Calculated properties

r²SCAN+rVV10 and HSE06 predicts that TlFeSe2 in C2/m has a highest polar longitudinal optical phonon frequency of 300 cm^-1.
r2SCAN predicts that La2MoSiO8 in P21/c (at 600 K) has a median mean free path Λ of thermal energy carriers of 3.8 nm, a median speed of heat-carrying phonons of 2.4 km/s and a median lifetime of the phonons responsible for heat conduction of 1.5 ps.
r²SCAN + SOC gives Ag2CdSnSeS3 in Cm, No. 8 (remark: The undoped crystal's own electrons and holes change the coefficient by 10 μV/K or more up to 10¹⁸ per cm³ at 600 K and up to 10¹⁹ at 900 K, and the second set's often at heavier doping and lower temperature too. Those values, of which some even have their sign reversed, hang on the gap, and on giving electrons and holes the same relaxation time. r2SCAN usually makes a gap too narrow. HSE06 gives these bands a gap of 1.14 eV) an intrinsic thermopower along the most conductive direction at 300 K of -356 μV/K, an intrinsic thermopower along the most conductive direction at 600 K of -197 μV/K, an intrinsic thermopower along the most conductive direction at 900 K of -127 μV/K, an intrinsic thermopower along the second most conductive direction at 300 K of -842 μV/K, an intrinsic thermopower along the second most conductive direction at 600 K of -401 μV/K and an intrinsic thermopower along the second most conductive direction at 900 K of -259 μV/K.
r2SCAN predicts that Pt7Sb in Fm-3m, No. 225 has a plasma frequency of 3.8 eV, a ⟨v_F²⟩^(1/2) of 0.26 ×10⁶ m/s, a density of states at the Fermi level for both spins of 1.31 per eV per atom, a λ of 0.68, an electron-phonon coupling parameter for transport of 0.77 and a phonon energy at which the cumulative transport electron-phonon coupling reaches half its total of 7.0 meV.
r2SCAN predicts that ordered BeTe0.75Se0.25 in P-4m2, No. 115 has a mean atomic volume of 21.2 Å³ per atom.
r²SCAN + SOC gives electrons in Zn4P6N12S in I-43m a max. power factor/τ (Seebeck magnitude ≥ 100 μV/K, T = 300 K) of 3.5 ×10¹⁰ W/(m K² s) and a max. power factor/τ (Seebeck magnitude ≥ 100 μV/K, T = 600 K) of 17 ×10¹⁰ W/(m K² s).
r²SCAN+rVV10 gives ordered Mg0.75Cd0.25Te in P-4m2, No. 115 (absolute temperature 300 K) a third-order anharmonic force in classically sampled thermal configurations as a percent of the harmonic force of 23, a 4ph percentage of the scattering rate of heat-carrying modes of 19 and a percentage contribution of tunneling to thermal conductivity of 1.
r²SCAN+U gives Co10Ge3O16 in R-3m, No. 166 a square root of the c-axis mean-square displacement (MSD) of Co at 298 K of 0.068 Å, a u_rms of Co perpendicular to c at 298 K of 0.068 Å, a square root of the c-axis mean-square displacement (MSD) of Ge at 298 K of 0.057 Å, a u_rms of Ge perpendicular to c at 298 K of 0.057 Å, a square root of the c-axis mean-square displacement (MSD) of O at 298 K of 0.072 Å and a u_rms of O perpendicular to c at 298 K of 0.072 Å.
PBEsol + SOC gives Hf2Zn in I4/mmm, No. 139 an ωp (E ∥ a) of 4.6 eV and a c-axis plasma frequency of 3.1 eV.
r²SCAN+U gives Na2CrCl4 in P21/c, No. 14 a 1D u_rms(Na) at 0 K of 0.079 Å, a 1D u_rms(Cr) at 0 K of 0.053 Å and a 1D u_rms(Cl) at 0 K of 0.062 Å.
r2SCAN predicts that Ba2VN3 in Cmce, No. 64 has a mean longitudinal optical phonon energy of 43 meV.
r2SCAN gives LiPrO2 in P21/c a total (electronic + ionic) dielectric constant of 16.9.